DFT results

Ca4Ir3RhAg2 in Cm was studied in MACE-MPA-0 (machine-learned potential), where its polycrystalline transverse sound velocity equals 1.817 km s⁻¹ and its Debye temperature (elastic) equals 217.6 K.
Within DFT-PBEsol, Ba2NaO3 in #71 (remark: without LO-TO splitting) is found to have an ω_max(Γ) of 498 1/cm.
TiRu2In in #225 was studied in PET-OMat-S (machine-learned potential), where its lowest optical phonon frequency at Γ (imaginary shown as negative) equals 162.4 1/cm.
ordered Cd0.5Mg0.5S0.25Se0.75 in #156 was studied in PET-OMAD-S (machine-learned potential), where its lowest optical phonon frequency at Γ (imaginary shown as negative) equals 29.86 1/cm, its isotropic average of the lattice thermal conductivity tensor at 300 K equals 4.851 W m-1 K-1, its in-plane (⊥ c) lattice thermal conductivity at 300 K equals 5.659 W m-1 K-1, its c-axis phonon thermal conductivity κph at T = 300 K equals 3.234 W m-1 K-1 and its isotopically pure lattice thermal conductivity κ_pure at 300 K, averaged over x, y and z equals 4.975 W m-1 K-1.